First-principles data

Crystal	Space group	Method	Remark	Alloy formation enthalpy from the P3m1 parent compounds Zn₂SeTe and Zn₂STe [meV atom⁻¹]
Zn6Se2STe3	P31m	PBE0	doubtful: it includes the strain energy of another functional's geometry	-1.310